Relaxed structures from a DFT study of Ir(CH2CHCH2)3 adsorbed on Al/Ir-terminated IrAl(110) precovered with 2.8 CH2CHCH2 per nm²

They can include metastable forms and reference structures, such as a clean host or a free molecule. Learned potentials proposed many of the starting structures, and made any amorphous part.

A slab (Al56C24H40Ir57), relaxed in rev-vdW-DF2 with the first 56 atoms held:
177
Lattice="14.7277 0 0 -4.9092 12.1497 0 0 0 27.5" pbc="T T F"
Al 3.682 0 6
Al 11.046 0 6
Ir 1.227 0.868 6
Ir 8.591 0.868 6
Al 6.137 1.736 6
Al 13.5 1.736 6
Ir 3.682 2.603 6
Ir 11.046 2.603 6
Al 1.227 3.471 6
Al 8.591 3.471 6
Ir -1.227 4.339 6
Ir 6.137 4.339 6
Al 3.682 5.207 6
Al 11.046 5.207 6
Ir 1.227 6.075 6
Ir 8.591 6.075 6
Al -1.227 6.943 6
Al 6.137 6.943 6
Ir 3.682 7.811 6
Ir 11.046 7.811 6
Al 1.227 8.678 6
Al 8.591 8.678 6
Ir -1.227 9.546 6
Ir 6.137 9.546 6
Al -3.682 10.414 6
Al 3.682 10.414 6
Ir 1.227 11.282 6
Ir 8.591 11.282 6
Al 0 0 8.126
Al 7.364 0 8.126
Ir 4.909 0.868 8.126
Ir 12.273 0.868 8.126
Al 2.455 1.736 8.126
Al 9.819 1.736 8.126
Ir 0 2.603 8.126
Ir 7.364 2.603 8.126
Al 4.909 3.471 8.126
Al 12.273 3.471 8.126
Ir 2.455 4.339 8.126
Ir 9.819 4.339 8.126
Al 0 5.207 8.126
Al 7.364 5.207 8.126
Ir -2.455 6.075 8.126
Ir 4.909 6.075 8.126
Al 2.455 6.943 8.126
Al 9.819 6.943 8.126
Ir 0 7.811 8.126
Ir 7.364 7.811 8.126
Al -2.455 8.678 8.126
Al 4.909 8.678 8.126
Ir 2.455 9.546 8.126
Ir 9.819 9.546 8.126
Al 0 10.414 8.126
Al 7.364 10.414 8.126
Ir -2.455 11.282 8.126
Ir 4.909 11.282 8.126
Al 3.68 -0.001 10.237
Ir 1.213 0.903 10.2
Ir 8.562 0.908 10.214
Ir 3.649 2.637 10.223
Ir 11.05 2.596 10.226
Ir -1.233 4.349 10.221
Ir 6.134 4.331 10.219
Ir 1.241 6.067 10.222
Ir 8.585 6.076 10.225
Ir 3.706 7.785 10.202
Ir 11.057 7.801 10.225
Ir -1.204 9.522 10.199
Ir 6.166 9.503 10.218
Al 3.68 10.411 10.235
Ir 1.229 11.284 10.194
Ir 8.586 11.297 10.224
Al 6.125 1.723 10.288
Al 13.493 1.736 10.279
Al 1.231 3.48 10.31
Al 8.579 3.47 10.278
Al 3.678 5.204 10.285
Al 11.049 5.214 10.296
Al -1.225 6.942 10.286
Al 6.14 6.946 10.306
Al 1.242 8.693 10.275
Al 8.595 8.673 10.284
Al -3.66 10.429 10.274
Al 6.123 12.136 10.278
Ir 4.864 0.838 12.273
Ir 2.486 9.568 12.272
Ir 4.848 11.242 12.265
Ir -2.401 11.323 12.275
Al 9.835 1.646 12.352
Ir -0.073 2.595 12.389
Al 4.939 3.406 12.367
Al 12.233 3.53 12.355
Ir 9.751 4.304 12.391
Al 0.04 5.166 12.361
Al 7.317 5.25 12.359
Ir 4.873 6.022 12.39
Al 9.85 6.891 12.361
Al 2.411 7.023 12.373
Ir -0.029 7.785 12.382
Al -2.488 8.78 12.376
Ir 9.78 9.512 12.382
Al 7.288 10.459 12.357
Al -4.836 12.086 12.353
Ir 12.309 0.88 12.461
Al 2.44 1.734 12.47
Ir 7.39 2.604 12.466
Ir 2.492 4.365 12.489
Ir -2.42 6.123 12.479
Ir 7.391 7.842 12.479
Al 4.89 8.659 12.464
Al 0.02 10.4 12.493
Al 2.413 12.137 12.471
C 13.379 0.99 14.483
C -0.335 2.081 14.486
C 8.423 2.761 14.501
C 9.359 3.919 14.495
C 2.966 5.351 14.508
C 4.344 5.914 14.495
C -1.879 7.079 14.512
C -0.493 7.61 14.495
C 7.929 8.802 14.517
C 9.327 9.308 14.493
C 11.98 1.248 14.602
C 7.01 2.921 14.615
C 2.712 3.954 14.638
C -2.157 5.684 14.616
C 7.637 7.411 14.621
H 8.843 1.793 14.803
H 2.162 6.039 14.809
H -2.666 7.78 14.824
H 7.145 9.508 14.827
H 8.822 12.147 14.793
H 0.606 1.746 14.944
H 11.688 2.265 14.89
H 3.551 3.307 14.923
H 6.641 3.915 14.897
H -1.317 5.031 14.886
H 8.474 6.756 14.892
H 11.336 0.47 15.016
H 6.416 2.097 15.018
H -0.704 2.963 15.032
H 10.29 3.687 15.03
H 8.897 4.795 14.975
H 5.045 5.249 15.023
H 11.616 5.372 15.044
H 0.204 6.911 14.986
H 4.377 6.906 14.96
H 6.681 7.105 15.05
H -0.412 8.587 14.985
H 10.014 8.585 14.963
H 9.436 10.269 15.012
H 1.755 3.636 15.053
H 1.972 9.621 15.177
H 4.131 9.279 15.367
H 4.114 11.842 15.503
H 1.093 11.182 15.579
C 1.571 10.274 15.961
C 4.508 9.3 16.396
C 4.505 11.731 16.52
H 4.858 8.346 16.797
C 5.1 10.495 16.893
H 9.761 0.5 17.003
H 2.233 7.869 17.178
C 1.081 9.726 17.185
Ir 3.046 10.457 17.603
H 0.294 10.245 17.742
H 5.85 10.454 17.686
C 1.797 8.654 17.799
H 6.103 0.321 18.478
C 7.148 0.049 18.649
H 7.854 0.877 18.55
H 1.494 8.328 18.798
C 3.883 10.68 19.639
C 2.53 11.13 19.552
H 4.688 11.42 19.604
H 1.723 10.56 20.022
H 4.102 9.794 20.24
